Simulation summary

r2SCAN+rVV10 gives the Zr<sub>3</sub>Te(110)/Ba<sub>4</sub>Sb<sub>2</sub>O(001) interface (remark: this method failed a lab check: work of separation) a work of separation of 1.31 J/m². r2SCAN+rVV10 gives the Al<sub>5</sub>C<sub>3</sub>N(0001)/AlSb(111)B interface a work of separation of 0.94 J/m², a shortest distance across of 2.10 Å and an interface dipole of -1.95 eV. r2SCAN+rVV10 gives W(110) on TaN-terminated Ta<sub>2</sub>N(−12−11) a work of separation of 4.82 J/m², a work of adhesion (at most twice the metal's surface energy) of 4.82 J/m², a contact angle of 77 degrees and a spacing of 2.28 Å. r2SCAN+rVV10 gives the PbZrO<sub>3</sub>(001)/MgMoN<sub>2</sub>(10-12) interface a work of separation of 2.08 J/m², a shortest distance across of 1.97 Å and an interface dipole of -0.95 eV. r2SCAN+rVV10 predicts that the cubic CdS(110)/TiS<sub>2</sub>(0001) interface has a work of separation of 0.27 J/m², a shortest distance across of 2.96 Å and an interface dipole of -0.01 eV. r2SCAN+rVV10 gives the WSe<sub>2</sub>(0001)/AlSb(111)B interface a work of separation of 0.39 J/m², a shortest distance across of 2.53 Å and an interface dipole of -0.54 eV. r2SCAN+rVV10 gives Au(111) on Ti-ended Ti2SC(0001) (211 MAX structure) a work of separation of 4.02 J/m², a work of adhesion (at most twice the metal's surface energy) of 2.45 J/m², a contact angle of 0 degrees and a spacing of 2.35 Å. r2SCAN+rVV10 predicts that the WSe<sub>2</sub>(0001)/InGaN<sub>2</sub>(010) [wurtzite (10-10)] interface has a work of separation of 0.64 J/m², a shortest distance across of 2.97 Å and an interface dipole of -0.54 eV. r2SCAN+rVV10 gives Pm-3m TiRu(100) on Pnma YScO3(100) (remark: this method failed a lab check: work of separation) a work of separation of 2.57 J/m². r2SCAN+rVV10 gives P4/nmm ZrS(001) on R-3m BaTiF6(10-10) (remark: this method failed a lab check: work of separation) a work of separation of 0.51 J/m². r2SCAN+rVV10 predicts that the Zr<sub>3</sub>Al<sub>3</sub>C<sub>5</sub>(0001)/Zr(0001) interface has a work of separation of 4.10 J/m², a shortest distance across of 2.97 Å and a contact potential of -0.95 eV. r2SCAN+rVV10 predicts that R-3m KNdS2(0001) on R-3m BaSiF6(11-20) has a work of separation of 0.25 J/m², a shortest distance across of 2.63 Å and an interface dipole of -0.39 eV. r2SCAN+rVV10 predicts that the TiAl<sub>3</sub>(112)/PtO<sub>2</sub>(010) interface (remark: this method failed a lab check: work of separation) has a work of separation of 8.00 J/m². r2SCAN+rVV10 predicts that In(101) on PbF<sub>2</sub>(111) (remark: this method failed a lab check: a work of adhesion's change between two substrates) has a work of separation of 0.42 J/m², a work of adhesion (at most twice the metal's surface energy) of 0.42 J/m² and a contact angle of 100 degrees. r2SCAN+rVV10 gives P63/mmc Pm(0001) on Fm-3m CaF2(111) (remark: this method failed a lab check: work of separation) a work of separation of 0.80 J/m². r2SCAN+rVV10 gives the AgGaSe<sub>2</sub>(101)/CdSiAs<sub>2</sub>(101) interface, fit 2 a work of separation of 0.71 J/m², a shortest distance across of 2.39 Å and an interface dipole of 0.04 eV.